With r2SCAN, we obtain for ZnSiPBi (R3m) (at 2 GPa) (remark: doubtful: the k-mesh, or the interpolation on it, may be too coarse) a density of states at the Fermi level of 0.576 states/eV per atom and a mean Fermi velocity of 5.219 10⁵ m/s.

With LDA (VWN), we obtain for Pt1 Se1 Te1 (P3m1) (P = 3 GPa) a density of states at the Fermi level of 0.357 states/eV per atom.